Calculated properties

an N vacancy near the interface of Si3N4 on the polar faces of GaN, 1.8 Å into the amorphous Si3N4 from interface 2, the N face, (000-1), of GaN against Si3N4, at a site bonded to 3 Si | HSE06 (remark: one site in one model; this method missed its lab check) | transition level above valence band of GaN (+3/+2): 1.04 eV | transition level below conduction band of GaN (+3/+2): 2.17 eV | transition level above valence band of amorphous Si3N4 (+3/+2): 0.70 eV | transition level below conduction band of amorphous Si3N4 (+3/+2): 3.74 eV | transition level above valence band of GaN (+2/+1): 1.62 eV | transition level below conduction band of GaN (+2/+1): 1.59 eV